Task: estimate the HSE06 on r2SCAN geometries result for a Zn atom (neighbours O at 1.92, 1.94, 1.98 and 2.05 Å; nearest metal Zn at 2.96 Å; 3.49 Å from the defect) at interstitial H (charge +1; as a hydroxyl; nearest metals Zn at 2.5 Å, In at 2.6 Å, Zn at 2.6 Å, Zn at 2.6 Å and In at 3.0 Å) in amorphous ternary oxide containing indium and zinc in a mole ratio of 1 to 2 (remark: such values missed their lab check; a learned potential made the glass; includes a lasting rearrangement of the glass).
Answer: C_Q(⁶⁷Zn) 23.6 MHz and asymmetry ηQ of the quadrupole coupling tensor 0.43

Task: estimate the r2SCAN result for a Zn atom (bonded to 5 O; to 4 O without the defect; 2.99 Å from the defect) at an O vacancy (charge +2; the missing O was bonded to 2 In and 1 Ga; nearest metals Ga at 2.4 Å, In at 2.4 Å, In at 2.4 Å, Zn at 3.0 Å and In at 3.6 Å) in amorphous In-Ga-Zn oxide (In:Ga:Zn = 1:2:1) (remark: such values missed their lab check; a learned potential made the glass).
Answer: C_Q(⁶⁷Zn) -21.9 MHz and asymmetry ηQ of the quadrupole coupling tensor 0.40

Q: What does HSE06 on r2SCAN geometries give for a Zn atom (with a share of the trapped electrons; neighbours O at 2.08, 2.11 and 2.17 Å; nearest metal Zn at 2.60 Å; 1.56 Å from the defect) at an O vacancy (charge 0; the missing O was bonded to 4 Zn; nearest metals Zn at 1.6 Å, Zn at 1.6 Å, Zn at 1.7 Å, Zn at 2.1 Å and Ga at 3.5 Å) in amorphous oxide with a metal composition of In:Ga:Zn = 5:1:6 (remark: such values missed their lab check; a learned potential made the glass)?
A: The C_Q(⁶⁷Zn) is 14.7 MHz and the asymmetry ηQ of the quadrupole coupling tensor is 0.53.

Task: estimate the HSE06 on r2SCAN geometries result for a Zn atom (neighbours O at 1.91, 1.99, 2.00 and 2.07 Å; nearest metal Ga at 2.96 Å; 2.43 Å from the defect) at interstitial H (charge +1; as a hydroxyl; nearest metals Zn at 2.3 Å, Zn at 2.4 Å, Zn at 2.5 Å, Zn at 2.6 Å and In at 2.8 Å) in amorphous oxide with a metal composition of In:Ga:Zn = 1:3:6 (remark: such values missed their lab check; a learned potential made the glass; includes a lasting rearrangement of the glass).
Answer: C_Q(⁶⁷Zn) 15.9 MHz and asymmetry ηQ of the quadrupole coupling tensor 0.35

Task: estimate the r2SCAN result for a Zn atom (bonded to 4 O; 2.59 Å from the defect) at interstitial H (charge -1; as a hydroxyl; nearest metals Zn at 2.4 Å, Zn at 2.5 Å, Zn at 2.6 Å, Zn at 2.6 Å and Zn at 2.8 Å) in amorphous Ga-Zn oxide (Ga:Zn = 1:5) (remark: such values missed their lab check; a learned potential made the glass; it may ionize in a larger cell; metals trap two of the electrons, and in HSE06 such forms are almost never as stable as charge +1; includes a lasting rearrangement of the glass).
Answer: C_Q(⁶⁷Zn) 25.9 MHz and asymmetry ηQ of the quadrupole coupling tensor 0.33

Task: estimate the HSE06 on r2SCAN geometries result for a Zn atom (bonded to 4 O; 3.74 Å from the defect) at interstitial H (charge -1; as H on metal; nearest metals Zn at 1.7 Å, Ga at 1.8 Å, In at 2.6 Å, Ga at 3.0 Å and Zn at 3.0 Å) in amorphous In-Ga-Zn oxide (In:Ga:Zn = 2:1:3) (remark: such values missed their lab check; a learned potential made the glass; usually not the lowest form at this charge).
Answer: C_Q(⁶⁷Zn) 21.7 MHz

Q: What does HSE06 on r2SCAN geometries give for a Zn atom (bonded to 3 O; 3.48 Å from the defect) at an O vacancy holding one H (charge +1; as H on metal; the missing O was bonded to 1 In and 3 Zn; nearest metals Zn at 2.0 Å, Zn at 2.1 Å, In at 2.4 Å, Zn at 2.8 Å and Zn at 3.4 Å) in amorphous ternary oxide containing indium and zinc in a mole ratio of 1 to 3 (remark: such values missed their lab check; a learned potential made the glass)?
A: The C_Q(⁶⁷Zn) is 54.9 MHz.

Q: What does LAK on r2SCAN geometries give for a Zn atom (bonded to 4 O; 3.74 Å from the defect) at interstitial H (charge -1; as a hydroxyl; nearest metals Zn at 2.4 Å, Zn at 2.4 Å, Zn at 2.6 Å, Zn at 2.7 Å and Zn at 3.2 Å) in amorphous ternary oxide containing gallium and zinc in a mole ratio of 1 to 1 (remark: such values missed their lab check; a learned potential made the glass; metals trap two of the electrons; includes a lasting rearrangement of the glass)?
A: The C_Q(⁶⁷Zn) is -27.6 MHz.

Task: estimate the r2SCAN result for a Zn atom (bonded to 4 O; 2.58 Å from the defect) at interstitial H (charge -1; as a hydroxyl; nearest metals In at 2.6 Å, Zn at 2.6 Å, In at 2.6 Å, In at 2.9 Å and Zn at 2.9 Å) in amorphous In-Zn oxide (In:Zn = 1:1) (remark: such values missed their lab check; a learned potential made the glass; metals trap two of the electrons, and in HSE06 such forms are almost never as stable as charge +1; includes a lasting rearrangement of the glass).
Answer: C_Q(⁶⁷Zn) -23.2 MHz and asymmetry ηQ of the quadrupole coupling tensor 0.46

Task: estimate the r2SCAN with semicore states result for a Zn atom (bonded to 4 O at 1.91 to 2.02 Å) in amorphous oxide with a metal composition of In:Ga:Zn = 3:1:1 (melt-quench model no. 6, without defects) (remark: such values missed their lab check; a learned potential made the glass).
Answer: C_Q(⁶⁷Zn) 16.5 MHz

Q: What does HSE06 on r2SCAN geometries give for a Zn atom (bonded to 3 O; to 4 O without the defect; 1.80 Å from the defect) at an O vacancy (charge 0; the missing O was bonded to 4 Zn; nearest metals Zn at 1.7 Å, Zn at 1.8 Å, Zn at 1.9 Å, Zn at 2.1 Å and Zn at 3.2 Å) in amorphous ternary oxide containing indium and zinc in a mole ratio of 1 to 5 (remark: such values missed their lab check; a learned potential made the glass; it may ionize in a larger cell)?
A: The C_Q(⁶⁷Zn) is -8.8 MHz.

Q: What does r2SCAN give for a Zn atom (bonded to 3 O and 1 H; to 4 O without the defect; 1.65 Å from the defect) at an O vacancy holding one H (charge -1; as H on metal; the missing O was bonded to 2 Ga and 1 Zn; nearest metals Zn at 1.8 Å, Ga at 1.8 Å, Ga at 2.4 Å, Ga at 3.0 Å and Ga at 3.2 Å) in amorphous ternary oxide containing gallium and zinc in a mole ratio of 2 to 1 (remark: such values missed their lab check; a learned potential made the glass; it may ionize in a larger cell; metals trap two of the electrons; the sign means little, as η is near 1)?
A: The C_Q(⁶⁷Zn) is 13.7 MHz and the asymmetry ηQ of the quadrupole coupling tensor is 0.90.